Simulation summary

formula	space group	system	method	result
tetragonal NiBi₂O₆	P4₂/mnm	(001) surface plane, d_slab = 4.9 Å	LDA	total magnetic moment per atom 0.24 μ_B/atom
hexagonal SrRh₆GeAs₃	P6̄m2	-	LDA	D(E) averaged from about 0.4 eV below to about 0.4 eV above EF 0.470 states/eV per atom